First-principles data

- mixed H/F-terminated Ge(111), made from the one-H-per-top-Ge-atom surface by replacing 4.8 H per nm² with F, removal of one surface atom as GeF4(g), lateral cell area of 1.25 nm²: RPBE//r2SCAN+rVV10 (remark: not checked against measurements; an upper bound) lowest removal energy found among the sites, with any ligands supplied by the surface 2.93 eV